First-principles data

ZnHfF₆ (Fm3̄m, #225)
functional: HSE06, on the structure from r2SCAN
ion-clamped dielectric constant from the HSE06 hybrid functional: 2.00

AgAlSiTe4 (I-4)
functional: HSE06, on the structure from r2SCAN+rVV10
ion-clamped dielectric constant from the HSE06 hybrid functional: 8.15

AgC₂O₂ (C2/m, #12)
functional: HSE06, on the structure from r2SCAN
ion-clamped dielectric constant from the HSE06 hybrid functional: 3.84

Na₂Zr(BO₃)₂ (R3̄, #148)
functional: HSE06, on the structure from r2SCAN
ion-clamped dielectric constant from the HSE06 hybrid functional: 2.91

Ba(ClO₂)₂ (barium chlorite) (Imm2, #44)
functional: HSE06, on the structure from r2SCAN
ion-clamped dielectric constant from the HSE06 hybrid functional: 2.63

KY(SeO₃)₂ (Pnma, #62)
functional: HSE06, on the structure from r2SCAN
ion-clamped dielectric constant from the HSE06 hybrid functional: 2.83

zircon-type tantalum orthoborate
functional: HSE06, on the structure from r2SCAN
ion-clamped dielectric constant from the HSE06 hybrid functional: 4.48

ZnNi(CN)₄ (zinc nickel cyanide) (Cccm, #66)
functional: HSE06, on the structure from r2SCAN
ion-clamped dielectric constant from the HSE06 hybrid functional: 2.58

Li4Br3Cl (I-42m)
functional: HSE06, on the structure from r2SCAN+rVV10
ion-clamped dielectric constant from the HSE06 hybrid functional: 2.61

Sr₂Re₃O₁₂Cl (P1̄, #2)
functional: HSE06, on the structure from r2SCAN
ion-clamped dielectric constant from the HSE06 hybrid functional: 2.56

NaAg3Sc4S8 (P-3m1)
functional: HSE06, on the structure from r2SCAN+rVV10
ion-clamped dielectric constant from the HSE06 hybrid functional: 7.12

NiAsP (Cc, #9)
functional: HSE06, on the structure from r2SCAN+rVV10
ion-clamped dielectric constant from the HSE06 hybrid functional: 16.33

Sr(N₃)₂ (strontium diazide) (R3̄m, #166)
functional: HSE06, on the structure from r2SCAN
ion-clamped dielectric constant from the HSE06 hybrid functional: 2.71

TiWB₂O₈ (I4̄, #82)
functional: HSE06, on the structure from r2SCAN
ion-clamped dielectric constant from the HSE06 hybrid functional: 5.98

CaTa2O6 (P-31m)
functional: HSE06, on the structure from r2SCAN
ion-clamped dielectric constant from the HSE06 hybrid functional: 3.74

Cs₂Y₂W₃O₁₃ (P6₃/mmc, #194)
functional: HSE06, on the structure from r2SCAN
ion-clamped dielectric constant from the HSE06 hybrid functional: 2.75

ZrNBr (zirconium nitride bromide) (I4̄m2, #119)
functional: HSE06, on the structure from r2SCAN+rVV10
ion-clamped dielectric constant from the HSE06 hybrid functional: 4.93

BeHfF₆ (C2/c, #15)
functional: HSE06, on the structure from r2SCAN
ion-clamped dielectric constant from the HSE06 hybrid functional: 2.02

orthorhombic dibarium silicate
functional: HSE06, on the structure from r2SCAN
ion-clamped dielectric constant from the HSE06 hybrid functional: 3.22

Cd(SCN)₂ (cadmium dithiocyanate) (Pm, #6)
functional: HSE06, on the structure from r2SCAN
ion-clamped dielectric constant from the HSE06 hybrid functional: 3.08

ScBr₂O₄(ClO₂) (C2, #5)
functional: HSE06, on the structure from LDA
ion-clamped dielectric constant from the HSE06 hybrid functional: 2.67

zinc blende indium monoantimonide (F4̄3m, #216)
functional: HSE06, on the structure from r2SCAN+rVV10
ion-clamped dielectric constant from the HSE06 hybrid functional: 14.08
experiment: electronic permittivity = 15.68 (cubic)

CsSbB2O6 (Pna21)
functional: HSE06, on the structure from r2SCAN
ion-clamped dielectric constant from the HSE06 hybrid functional: 2.89

SrSnO₃ (strontium tin oxide) (Imma, #74)
functional: HSE06, on the structure from r2SCAN
ion-clamped dielectric constant from the HSE06 hybrid functional: 3.80